H4SnN2F2 (C2/m)
functional: r2SCAN+D3(BJ)
remark: doubtful
hole mass (harmonic mean over directions): 0.981 m_e

Ca3Zn2O5 (R-3m)
functional: PBE
hole mass (harmonic mean over directions): 0.918 m_e